Calculated properties

compound & symmetry & theory & remark & result \\
\hline
AgPd5Mn4 & Pmmm, No. 47 & r²SCAN & metallic, and in good metals electrons carry most of the heat & bulk-to-shear modulus ratio 2.23; longitudinal sound velocity 4.86 km s⁻¹; transverse elastic wave velocity v_t 2.58 km s⁻¹; average acoustic velocity 2.88 km s⁻¹; Debye characteristic temperature 348 K; κ_ph,min 0.92 W/(m K) \\
ordered Sr0.5Ca0.5Te0.5Se0.5 & R3m, No. 160 & r2SCAN+rVV10 & - & modulus of rigidity 28.7 GPa; Young's modulus (Y) 70.7 GPa; Poisson's ratio 0.23; mass density 4.46 g/cc; hydrostatic bulk modulus 43.9 GPa; universal elastic anisotropy index 0.58 \\
Ru6Ta5Hf & Cmmm, No. 65 & r²SCAN & - & Hf 5d PDOS at E_F (states/eV/Hf atom) 0.67; Ta 5d PDOS at E_F (states/eV/Ta atom) 1.02; Ru 4d PDOS at E_F (states/eV/Ru atom) 0.71 \\
Ni6HfSi4 & P-6m2, No. 187 & r²SCAN & - & ρλ along the worst axis 17.7 ×10⁻¹⁶ Ω m² \\